{"compound": "TiSi₂O₆ in non-crystalline form", "system": "one H2O molecule, at one cell's bottleneck, in a ring of 5 Ti, 7 Si and 12 O atoms, centred 1.82 Å from the nearest atom of the undisturbed glass, closest contact H to O 2.02 Å", "method": "r2SCAN+rVV10", "remark": "a learned potential made the glass; one of the path's saddles is unconfirmed, so the barrier may be too low; a lower path may be missing", "length of the hop over the barrier [Å]": 2.9, "largest net move of an atom of the glass in the hop over the barrier [Å]": 0.8, "barrier of that single hop from its shallower side (at coarser settings) [eV]": 0.33, "barrier of that single hop from its deeper side (at coarser settings) [eV]": 0.82}
{"compound": "MgAl₂O₄ in non-crystalline form", "system": "one He atom, at one cell's bottleneck, in a ring of 3 Al, 1 Mg and 4 O atoms, centred 1.68 Å from the nearest atom of the undisturbed glass, closest contact He to Al 1.93 Å", "method": "r2SCAN+rVV10", "remark": "a learned potential made the glass", "length of the hop over the barrier [Å]": 4.0, "largest net move of an atom of the glass in the hop over the barrier [Å]": 0.1, "barrier of that single hop from its shallower side (at coarser settings) [eV]": 0.64, "barrier of that single hop from its deeper side (at coarser settings) [eV]": 1.29}
{"compound": "SnO₂ in non-crystalline form", "system": "one Ar atom, at one cell's bottleneck, in a ring of 5 Sn and 5 O atoms, centred 1.46 Å from the nearest atom of the undisturbed glass, closest contact Ar to O 2.46 Å", "method": "r2SCAN+rVV10", "remark": "a learned potential made the glass; bonds of the glass change", "length of the hop over the barrier [Å]": 3.1, "largest net move of an atom of the glass in the hop over the barrier [Å]": 1.2, "barrier of that single hop from its shallower side (at coarser settings) [eV]": 0.52, "barrier of that single hop from its deeper side (at coarser settings) [eV]": 1.77}
{"compound": "amorphous GeSe2", "system": "one HCl molecule, at one cell's bottleneck, in a ring of 10 Ge and 10 Se atoms, centred 2.49 Å from the nearest atom of the undisturbed glass, closest contact H to Se 2.03 Å", "method": "r2SCAN+rVV10", "remark": "a learned potential made the glass", "length of the hop over the barrier [Å]": 6.3, "largest net move of an atom of the glass in the hop over the barrier [Å]": 0.2, "barrier of that single hop from its shallower side (at coarser settings) [eV]": 0.58, "barrier of that single hop from its deeper side (at coarser settings) [eV]": 0.71}
{"compound": "CaMgSi₂O₆ in non-crystalline form", "system": "one triplet O2 molecule, at one cell's bottleneck, in a ring of 2 Ca, 1 Mg, 3 Si and 6 O atoms, centred 1.74 Å from the nearest atom of the undisturbed glass, closest contact O to O 2.30 Å", "method": "r2SCAN+rVV10", "remark": "a learned potential made the glass; bonds of the glass change; the search can miss sites where the gas takes an electron or reacts; a lower path may be missing", "length of the hop over the barrier [Å]": 3.1, "largest net move of an atom of the glass in the hop over the barrier [Å]": 1.5, "barrier of that single hop from its shallower side (at coarser settings) [eV]": 0.03, "barrier of that single hop from its deeper side (at coarser settings) [eV]": 2.17}
{"compound": "amorphous HfAl2O5", "system": "one triplet O2 molecule, at one cell's bottleneck, in a ring of 3 Al, 1 Hf and 4 O atoms, centred 1.84 Å from the nearest atom of the undisturbed glass, closest contact O to O 2.11 Å", "method": "r2SCAN+rVV10", "remark": "a learned potential made the glass; bonds of the glass change; the search can miss sites where the gas takes an electron or reacts; for the intact gas, which may also react with the glass; the gas is partly an ion, which semilocal DFT favours; some of the gas's spin passes to the glass; another electronic state may be lower; a lower path may be missing", "length of the hop over the barrier [Å]": 4.6, "largest net move of an atom of the glass in the hop over the barrier [Å]": 0.8, "barrier of that single hop from its shallower side (at coarser settings) [eV]": 1.76, "barrier of that single hop from its deeper side (at coarser settings) [eV]": 2.12}
{"compound": "Si₅₂N₅₆H₁₆ supercell representing Si-rich amorphous SiN:H with 13 at% H", "system": "one Ar atom, at one cell's bottleneck, in a ring of 8 Si and 5 N atoms, centred 1.39 Å from the nearest atom of the undisturbed glass, closest contact Ar to H 2.13 Å", "method": "r2SCAN+rVV10", "remark": "the glass is a bond-switching model", "length of the hop over the barrier [Å]": 4.3, "largest net move of an atom of the glass in the hop over the barrier [Å]": 0.6, "barrier of that single hop from its shallower side (at coarser settings) [eV]": 1.43, "barrier of that single hop from its deeper side (at coarser settings) [eV]": 2.25}
{"compound": "Nb₂O₅ in non-crystalline form", "system": "one triplet O2 molecule, at one cell's bottleneck, in a ring of 5 Nb and 5 O atoms, centred 2.16 Å from the nearest atom of the undisturbed glass, closest contact O to O 2.47 Å", "method": "r2SCAN+rVV10", "remark": "a learned potential made the glass; the search can miss sites where the gas takes an electron or reacts", "length of the hop over the barrier [Å]": 7.2, "largest net move of an atom of the glass in the hop over the barrier [Å]": 0.3, "barrier of that single hop from its shallower side (at coarser settings) [eV]": 1.28, "barrier of that single hop from its deeper side (at coarser settings) [eV]": 1.39}